First-principles data

compound  space group  case  observed  functional  remark  IP [eV]
epsilon-indium(II) selenide  P-6m2, No. 187  freestanding sheet, 2 layers  -  DFT-LDA  -  5.9
BiSbTe3  P2/m  sheet, 1 layer  -  HSE  -  5.4
In5P3As2  R3m  (11-20) surface, 6.3 Å film  -  GGA-PBEsol  -  5.1
Ga5AlN6  P31m  (10-10) surface, 9.6 Å film  -  GGA-PBE  -  5.9
(11-20) hexagonal KCaCO3F surface  P-6m2, No. 187  10.3 Å film  -  DFT-LDA  -  5.8
(10-10) 4H-carborundum surface  -  5.3 Å film, hydrogen-capped  -  RPBE+D3  -  5.1
rhombohedral HfZrTiSe6  R3, No. 146  freestanding sheet, 1 layer  -  PBE+D3(BJ)  -  5.3
(11-20) lonsdaleite germanium surface  -  6.1 Å film, hydrogen-capped  -  GGA-PBEsol  -  5.0
VPtSi  -  (110) slab, about 8 Å thick (on the ordered crystal's own axes), with Pb for the outermost Si  -  GGA-PBE  -  4.4
(11-20) rhombohedral HgZnSeTe surface  R3m, No. 160  8.8 Å film  -  PBE+D3(BJ)  -  5.3
(11-20) trigonal Si2CGe surface  P3m1, No. 156  8.6 Å film  -  r²SCAN  -  4.8
SnSiO4  I-4  (100) surface, 7.9 Å film  -  DFT-LDA  -  8.8
Ga5P2As3  Imm2  (100) surface, 3.9 Å film  -  GGA-PBEsol  -  5.4
Mg2AsI  R3m  (11-20) surface, 6.6 Å film  -  HSE  doubtful: the cell's symmetry or starting geometry may have kept it from a lower structure  5.3
(10-11) ilmenite-type lithium metaniobate surface  R-3, No. 148  13.0 Å film  -  HSE06@PBE  -  8.6
wurtzite CdTe  P63mc  (11-20) surface, 11.7 Å film  CdTe (F-43m): ionisation energy = 5.8 eV  GGA-PBEsol  -  5.3
β-Ge3N4  P63/m  (0001) surface, 7.7 Å film  -  HSE06@PBE  -  6.8
In4Se3S  Cm  sheet, 2 layers  -  PBE+D3(BJ)  doubtful  5.8
orthorhombic SiO2 (silicon(IV) oxide)  Pna21, No. 33  (010) surface plane, 10.6 Å film  SiO2 (amorphous): ionisation energy = 9.4 eV  GGA-PBE  -  8.0
WSSe  R3m  sheet, 3 layers  -  PBE+D3(BJ)  doubtful  5.6
tetragonal Bi2O2Se (bismuth oxyselenide)  I4/mmm, No. 139  (101) surface plane, 11.1 Å film  Bi2O2Se (I4/mmm): ionisation energy = 5.1 eV (n-type, valence band level)  PBE+D3  -  4.6
(11-20) rhombohedral MgPbSSe surface  R3m, No. 160  6.1 Å film  -  HSE  -  5.0
(010) monoclinic ScInS3 surface  Cm, No. 8  7.6 Å film  -  GGA-PBE  -  6.4
monoclinic In4TeSe2S  Cm, No. 8  freestanding sheet, 1 layer  -  HSE06@PBE  doubtful  6.0